Relaxed structures from a DFT study of the ligand transfer F* + Sn(acac)2 → acac* + SnF(acac), which hands acac to a top Zr atom (originally bonded to 5 F and 3 O) on fluorinated monoclinic ZrO2(-111), with 18.0 F per nm²

They can include metastable forms and reference structures, such as a clean host or a free molecule. Learned potentials proposed many of the starting structures, and made any amorphous part.

A slab (C10F48H14O52SnZr36), relaxed in r2SCAN+rVV10 with the first 48 atoms held:
161
Lattice="11.9703 0 0 -4.9808 11.1149 0 0 0 30" pbc="T T F"
F 9.416 1.998 6.005
F 3.769 5.708 6.004
F -1.879 9.416 6
F 6.556 1.361 6.582
F 0.907 5.067 6.582
F 7.224 8.771 6.582
F 2.499 2.951 6.812
F 8.819 6.657 6.812
F 3.168 10.36 6.813
F -0.054 2.424 6.918
F 6.268 6.127 6.92
F 0.618 9.832 6.919
F 1.662 0.015 7.116
F 7.983 3.722 7.116
F 2.332 7.427 7.116
F 10.669 0.321 7.457
F 5.018 4.027 7.457
F -0.633 7.733 7.457
Zr 9.733 2.516 7.792
Zr 4.082 6.221 7.793
Zr -1.568 9.925 7.79
O 4.276 0.652 7.855
O -1.375 4.358 7.854
O 4.945 8.062 7.856
Zr 6.382 0.217 8.083
Zr 0.73 3.923 8.081
Zr 7.05 7.628 8.082
Zr 3.832 2.529 8.253
Zr -1.818 6.235 8.253
Zr 4.502 9.94 8.254
F 8.421 0.907 8.529
F 2.77 4.612 8.528
F -2.88 8.319 8.529
Zr 0.496 0.382 8.725
Zr 6.815 4.087 8.724
Zr 1.165 7.793 8.724
F 1.828 2.098 8.913
F 8.149 5.802 8.914
F 2.499 9.507 8.915
O 5.924 2.207 8.965
O 0.273 5.912 8.964
O 6.593 9.617 8.966
O -0.662 2.122 9.224
O 5.658 5.827 9.225
O 0.008 9.533 9.225
O 8.57 3.279 9.473
O 2.92 6.984 9.473
O -2.73 10.69 9.473
O 3.851 2.945 10.215
O -1.805 6.654 10.205
O 4.518 10.357 10.214
O 1.016 3.948 10.544
O 7.313 7.667 10.526
O 6.66 0.25 10.552
O 0.222 0.291 10.847
O 6.542 3.988 10.842
O 0.888 7.683 10.833
Zr 5.547 2.023 11.158
Zr -0.111 5.739 11.164
Zr 6.201 9.439 11.182
Zr -0.279 2.372 11.326
O -1.399 4.171 11.324
Zr 6.039 6.075 11.323
O 4.903 7.869 11.325
Zr 0.389 9.767 11.317
O 4.257 0.449 11.361
O 9.728 1.751 11.476
Zr 8.619 3.552 11.532
O 4.06 5.428 11.544
Zr 2.954 7.229 11.521
O -1.593 9.138 11.498
Zr -2.701 10.92 11.527
Zr 8.472 0.172 11.775
Zr 2.802 3.86 11.784
Zr -2.86 7.585 11.762
O 1.809 1.886 12.034
O 8.092 5.627 12.001
O 2.434 9.279 12.016
O 7.355 1.982 12.392
O 1.657 5.653 12.416
O -4 9.37 12.386
O 4.487 2.91 12.738
O -1.142 6.664 12.724
O 5.128 10.348 12.77
O -0.182 2.7 13.402
O 6.039 6.33 13.376
O 0.339 9.865 13.398
O -2.401 11.055 13.638
O 8.946 3.865 13.676
O 3.261 7.422 13.657
O 2.948 11.03 13.833
O -3.265 7.406 13.893
O 2.445 3.671 13.965
F 6.489 3.814 13.995
F 0.09 0.184 14.093
Zr 1.534 1.776 14.098
Zr 7.8 5.56 14.102
Zr 2.138 9.178 14.108
O 9.658 1.621 14.239
F 5.63 1.163 14.312
F 6.218 8.622 14.309
F 0.814 7.419 14.367
Zr 7.652 1.945 14.605
F -0.16 5.058 14.556
Zr 2.07 5.649 14.667
Zr 4.568 3.337 14.764
Zr -1.274 7.037 14.779
Zr -3.761 9.408 14.768
Zr 5.043 10.9 14.805
O 4.13 5.25 14.9
Zr -0.757 10.739 15.047
Zr -1.376 3.268 15.098
Zr 4.917 7.121 15.098
O -1.657 8.972 15.052
F 3.389 1.659 15.173
F 3.945 9.218 15.38
F 9.438 5.553 15.502
F 0.669 2.528 15.756
F 6.627 5.853 15.758
F 1.066 9.745 15.763
F 6.147 2.697 16.02
F 8.625 3.168 16.009
F 2.865 7.106 15.997
F -3.009 10.932 15.97
F 8.179 0.588 16.083
F 6.507 10.139 16.051
F 8.153 8.19 16.266
F 1.633 4.928 16.375
O 10.571 1.417 16.471
F -0.466 6.95 16.529
F 3.793 3.4 16.727
F 4.493 0.251 16.881
F 5.286 7.629 16.909
O -1.018 4.09 16.958
C 10.646 1.331 17.759
H 4.521 10.647 17.901
C -0.823 3.724 18.159
H 7.732 2.926 18.262
H 6.227 10.455 18.273
C 10.353 0.008 18.39
H 2.594 6.738 18.402
Sn 3.317 2.299 18.475
C -0.993 2.403 18.584
H 7.837 4.684 18.554
H 5.86 5.916 18.775
C 7.4 3.747 18.896
C 5.907 3.798 18.901
H 0.661 4.987 18.92
C 5.251 5.031 18.89
H -0.931 5.721 18.865
O 5.329 2.647 18.959
C -0.404 4.798 19.1
C 3.882 5.22 19.096
H 4.081 7.364 19.139
O 3.024 4.267 19.222
C 3.317 6.596 19.21
H 10.133 0.13 19.448
H -0.91 2.202 19.642
H 7.747 3.544 19.914
H -0.538 4.512 20.141
H 2.771 6.682 20.153

A slab (C10F48H14O52SnZr36), relaxed in r2SCAN+rVV10 with the first 48 atoms held:
161
Lattice="11.9703 0 0 -4.9808 11.1149 0 0 0 30" pbc="T T F"
F 9.416 1.998 6.005
F 3.769 5.708 6.004
F -1.879 9.416 6
F 6.556 1.361 6.582
F 0.907 5.067 6.582
F 7.224 8.771 6.582
F 2.499 2.951 6.812
F 8.819 6.657 6.812
F 3.168 10.36 6.813
F -0.054 2.424 6.918
F 6.268 6.127 6.92
F 0.618 9.832 6.919
F 1.662 0.015 7.116
F 7.983 3.722 7.116
F 2.332 7.427 7.116
F 10.669 0.321 7.457
F 5.018 4.027 7.457
F -0.633 7.733 7.457
Zr 9.733 2.516 7.792
Zr 4.082 6.221 7.793
Zr -1.568 9.925 7.79
O 4.276 0.652 7.855
O -1.375 4.358 7.854
O 4.945 8.062 7.856
Zr 6.382 0.217 8.083
Zr 0.73 3.923 8.081
Zr 7.05 7.628 8.082
Zr 3.832 2.529 8.253
Zr -1.818 6.235 8.253
Zr 4.502 9.94 8.254
F 8.421 0.907 8.529
F 2.77 4.612 8.528
F -2.88 8.319 8.529
Zr 0.496 0.382 8.725
Zr 6.815 4.087 8.724
Zr 1.165 7.793 8.724
F 1.828 2.098 8.913
F 8.149 5.802 8.914
F 2.499 9.507 8.915
O 5.924 2.207 8.965
O 0.273 5.912 8.964
O 6.593 9.617 8.966
O -0.662 2.122 9.224
O 5.658 5.827 9.225
O 0.008 9.533 9.225
O 8.57 3.279 9.473
O 2.92 6.984 9.473
O -2.73 10.69 9.473
O 3.846 2.94 10.218
O -1.804 6.65 10.207
O 4.522 10.36 10.211
O 6.659 0.254 10.547
O 7.316 7.673 10.534
O 1.017 3.945 10.551
O 0.223 0.292 10.848
O 6.54 3.987 10.841
O 0.888 7.677 10.835
Zr 5.545 2.025 11.159
Zr -0.113 5.735 11.165
Zr 6.2 9.443 11.185
Zr -0.272 2.369 11.345
O -1.396 4.168 11.336
Zr 6.039 6.072 11.319
O 4.901 7.868 11.318
Zr 0.388 9.766 11.311
O 4.26 0.45 11.358
O 9.731 1.75 11.481
Zr 8.62 3.552 11.531
O 4.054 5.423 11.538
Zr 2.957 7.224 11.512
O -1.598 9.142 11.496
Zr -2.701 10.934 11.531
Zr 8.469 0.174 11.765
Zr 2.802 3.844 11.796
Zr -2.859 7.588 11.762
O 8.096 5.623 11.994
O 2.438 9.282 11.998
O 1.801 1.885 12.062
O 7.352 1.987 12.389
O 1.655 5.64 12.43
O -3.995 9.384 12.398
O 4.486 2.911 12.745
O -1.141 6.663 12.728
O 5.113 10.339 12.765
O -0.173 2.702 13.427
O 6.042 6.326 13.362
O 0.335 9.835 13.386
O 3.246 7.42 13.643
O -2.369 11.097 13.64
O 8.935 3.862 13.675
O 2.942 11.035 13.822
O -3.273 7.403 13.887
O 2.445 3.651 13.993
F 6.483 3.808 14.024
F 0.064 0.182 14.062
Zr 7.801 5.558 14.096
Zr 2.138 9.177 14.087
O 9.651 1.631 14.239
Zr 1.538 1.763 14.162
F 5.613 1.154 14.283
F 6.217 8.608 14.285
F 0.806 7.427 14.368
Zr 7.644 1.946 14.6
F -0.146 5.07 14.582
Zr 2.058 5.656 14.634
Zr -3.784 9.421 14.748
Zr 4.559 3.346 14.781
O 4.116 5.271 14.817
Zr -1.284 7.059 14.778
Zr 5.022 10.908 14.8
O -1.696 8.996 15.033
Zr -0.748 10.745 15.033
Zr -1.382 3.271 15.107
Zr 4.912 7.125 15.073
F 3.41 1.691 15.314
F 3.947 9.199 15.367
F 9.447 5.554 15.488
F 6.611 5.846 15.74
F 1.112 9.79 15.741
F 0.642 2.55 15.783
F -3.164 11.04 15.896
F 6.132 2.622 16.025
F 8.604 3.168 16.015
F 2.833 7.087 15.979
F 6.452 10.117 16.04
F 8.186 0.574 16.073
F 8.124 8.212 16.252
F 1.678 4.897 16.39
O 10.559 1.42 16.474
F -0.473 6.971 16.527
F 3.94 3.65 16.765
F 5.204 7.506 16.927
F -0.665 11.027 16.924
O -1.039 4.1 16.969
C 10.61 1.335 17.764
H 4.51 10.633 17.908
H 1.746 0.646 18.203
C -0.886 3.73 18.174
H 7.395 2.721 18.311
H 6.219 10.461 18.263
C 10.34 0.005 18.39
Sn 3.401 4.85 18.447
C -1.065 2.411 18.594
H 0.137 5.51 18.663
O 2.525 3.035 19.061
O 5.226 4.015 19.145
C -0.56 4.818 19.139
C 2.254 0.707 19.17
H 4.892 0.727 19.24
C 4.528 1.742 19.217
C 3.145 1.905 19.151
C 5.486 2.758 19.206
C 6.94 2.415 19.257
H -1.471 5.391 19.338
H -2.177 10.899 19.331
H 7.11 1.351 19.405
H 10.13 0.119 19.452
H -0.989 2.21 19.653
H 1.486 0.835 19.935
H 7.424 2.991 20.048
H -0.164 4.433 20.076

A slab (C5F47H7O50Zr36), relaxed in r2SCAN+rVV10 with the first 48 atoms held:
145
Lattice="11.9703 0 0 -4.9808 11.1149 0 0 0 30" pbc="T T F"
F 9.416 1.998 6.005
F 3.769 5.708 6.004
F -1.879 9.416 6
F 6.556 1.361 6.582
F 0.907 5.067 6.582
F 7.224 8.771 6.582
F 2.499 2.951 6.812
F 8.819 6.657 6.812
F 3.168 10.36 6.813
F -0.054 2.424 6.918
F 6.268 6.127 6.92
F 0.618 9.832 6.919
F 1.662 0.015 7.116
F 7.983 3.722 7.116
F 2.332 7.427 7.116
F 10.669 0.321 7.457
F 5.018 4.027 7.457
F -0.633 7.733 7.457
Zr 9.733 2.516 7.792
Zr 4.082 6.221 7.793
Zr -1.568 9.925 7.79
O 4.276 0.652 7.855
O -1.375 4.358 7.854
O 4.945 8.062 7.856
Zr 6.382 0.217 8.083
Zr 0.73 3.923 8.081
Zr 7.05 7.628 8.082
Zr 3.832 2.529 8.253
Zr -1.818 6.235 8.253
Zr 4.502 9.94 8.254
F 8.421 0.907 8.529
F 2.77 4.612 8.528
F -2.88 8.319 8.529
Zr 0.496 0.382 8.725
Zr 6.815 4.087 8.724
Zr 1.165 7.793 8.724
F 1.828 2.098 8.913
F 8.149 5.802 8.914
F 2.499 9.507 8.915
O 5.924 2.207 8.965
O 0.273 5.912 8.964
O 6.593 9.617 8.966
O -0.662 2.122 9.224
O 5.658 5.827 9.225
O 0.008 9.533 9.225
O 8.57 3.279 9.473
O 2.92 6.984 9.473
O -2.73 10.69 9.473
O 3.853 2.944 10.2
O -1.805 6.67 10.2
O 4.514 10.354 10.22
O 6.673 0.234 10.548
O 1.005 3.948 10.512
O 7.316 7.675 10.527
O 0.222 0.287 10.844
O 6.542 3.977 10.841
O 0.888 7.689 10.837
Zr 5.572 2.008 11.123
Zr -0.119 5.737 11.148
Zr 6.214 9.437 11.158
O 4.265 0.455 11.336
Zr -0.293 2.363 11.324
O -1.402 4.161 11.284
Zr 6.031 6.07 11.33
O 4.912 7.869 11.34
Zr 0.392 9.759 11.345
O 9.715 1.739 11.487
Zr 8.617 3.546 11.547
O 4.05 5.426 11.533
Zr 2.95 7.234 11.527
O -1.59 9.146 11.531
Zr -2.689 10.941 11.535
Zr 2.768 3.872 11.725
Zr 8.45 0.163 11.802
Zr -2.87 7.586 11.76
O 1.788 1.908 12.021
O 8.067 5.63 11.995
O 2.445 9.27 12.052
O 7.335 1.951 12.402
O 1.645 5.651 12.387
O -3.984 9.388 12.401
O 4.497 2.937 12.68
O -1.175 6.632 12.708
O 5.145 10.352 12.751
O -0.22 2.661 13.405
O 6.002 6.257 13.396
O 0.366 9.903 13.415
O 2.657 0.081 13.646
O 9.054 3.948 13.632
O 3.283 7.383 13.664
O 2.436 3.694 13.9
O -3.294 7.388 13.883
O 2.953 10.987 13.913
F 6.53 3.765 13.999
F 0.132 0.161 14.062
Zr 1.537 1.812 14.118
Zr 7.807 5.535 14.117
F 0.785 7.402 14.197
Zr 2.129 9.135 14.168
F 5.514 1.197 14.31
O 9.546 1.592 14.272
F 6.202 8.604 14.309
Zr 4.517 3.348 14.619
F -0.147 5.024 14.554
Zr 7.54 1.876 14.701
Zr 2.006 5.652 14.692
Zr -1.273 7.016 14.74
Zr 5.099 10.853 14.724
Zr -3.759 9.368 14.779
O -1.667 8.95 14.986
Zr -1.446 3.231 15.088
O 4.071 5.213 15.069
Zr 4.901 7.078 15.112
Zr -0.785 10.746 15.102
F 3.313 1.871 15.419
F 3.975 9.236 15.407
F 9.437 5.588 15.538
F 0.541 2.413 15.757
F 6.632 5.87 15.759
F 1.006 9.632 15.784
F 8.485 3.237 15.943
F 5.858 2.815 16.049
F 2.695 7.177 15.952
F 6.54 10.155 16.035
F -2.953 10.882 15.955
F 7.659 0.718 16.246
F 1.733 4.733 16.34
F 8.129 8.163 16.268
F -0.293 6.894 16.404
O 10.357 1.342 16.463
F 4.502 0.168 16.898
F 5.195 7.574 16.922
O -1.083 4.001 16.955
C 10.442 1.245 17.755
H 4.185 10.665 17.882
C -0.881 3.604 18.152
H 5.883 10.319 18.2
C 5.088 11.05 18.361
C 10.846 2.295 18.573
H 0.564 5.019 18.706
C -0.392 4.65 19.088
H -1.076 5.5 19.067
H 9.89 0.034 19.429
H 10.942 2.085 19.628
H -0.274 4.281 20.103
